{"compound": "bilayer WSe2 (bottom)/MoSSe (top, Se-Mo-S going up) with stacking sequence AbA BaB", "system": "stacking notation starts at the bottom, capitals mark anions, common in-plane lattice imposed on the layers", "method": "rev-vdW-DF2 in Quantum ESPRESSO on VASP's geometries", "remark": "not checked against measurements; a Janus layer's step is sensitive to this code's pseudopotentials", "Δφ (electrostatic potential in vacuum, above minus below) [mV]": -707.8}
{"compound": "R-stacked bilayer of trigonal prismatic MoS2 with the top-layer anions directly above the bottom-layer metal atoms", "system": "under 1 GPa of vertical compressive stress, atomic planes lettered upward, capitals mark anions", "method": "optB86b-vdW", "remark": "not checked against measurements", "Δφ (electrostatic potential in vacuum, above minus below) [mV]": -74.3, "in-plane rigid-layer mode frequency [1/cm]": 25.9, "rigid-layer compressional mode frequency [1/cm]": 43.2, "energy difference between the two topmost valence bands at K [meV]": 81, "atom-averaged electrostatic potential of the upper layer minus that of the lower layer [mV]": -72.2}